Compound; Space group; System; Functional; Remark; Result
In₂GaAl₂As₅; I4̄m2, tetragonal; Zn atom occupying an Al lattice site (ZnAl), 1 of 6 replaced; DFT-HSE06; -; substitution energy 1.45 eV
MgZr4Zn; P4/mmm; -; DFT-HSE06; -; N(E) within ~0.2 eV of EF 0.787 states/eV per atom
(010)-oriented PbCd₂ZnSe₄ surface; Cm, monoclinic; 10.6 Å slab; HSEsol; -; theoretical energy band gap 1.75 eV
Hf₂SnSiO₈; Imm2, orthorhombic; -; DFT-r2SCAN; -; "transverse sound velocity vt of the polycrystalline aggregate 3.709 km/s; Debye temperature from elastic constants 551.9 K"
CaNi₅Al₇; C2, monoclinic; Ga atom occupying an Al lattice site (GaAl) (next to 6 Al and 4 Ni), 1 of 14 replaced; DFT (LDA); doubtful: it includes the strain energy of another functional's geometry; substitution energy 0.07 eV
In₄Al₄PAs₇; R3m, rhombohedral; neutral In vacancy defect (VIn) (site 1 of 4), supercell of 48 atoms; DFT-r2SCAN; doubtful; theoretical largest spacing between adjacent energy levels near the Fermi level 0.441 eV
FeNi₄Zn₃; P4/mmm, tetragonal; -; DFT-HSE06; doubtful: it relaxed to a cell whose proportions differ from the given one's by over 8%; compression modulus 143 GPa
Zn₂Ge₂PAs₃; C2, monoclinic; In atom occupying a Ge lattice site (InGe), 1 of 8 replaced; DFT-r2SCAN; -; "a-axis length 12.53 Å; unit cell dimension b 5.624 Å; unit cell dimension c 5.607 Å; average distance from the impurity site to the 4 nearest atoms 2.574 Å; volumetric strain based on volume per atom 1.353 %"